Calculations on LaLuCO (R3m, no. 160) with GGA-PBE yield a formation energy of -1.53 eV/atom.
Calculations on rock-salt CdTe with PBEsol+U yield an average DOS within approximately ±0.2 eV of the Fermi level of 0.458 states/eV per atom and a mean Fermi velocity ⟨vF⟩ of 5.580 10⁵ m/s.
Calculations on an isolated sheet of ZrSe₂ with GGA-PBEsol yield a min. optical phonon freq. at Γ (imag. as negative) of 106.2 cm-1.
Calculations on Ti₃NbCo₈ (P4̄m2, no. 115) (-1% uniaxial strain along [110]) with GGA-PBEsol yield an average DOS within approximately ±0.4 eV of the Fermi level of 1.415 states/eV per atom, an energy relative to the unstrained structure of 1.073 meV per atom and a uniaxial stress (+ tensile, − compressive) of -2.692 GPa.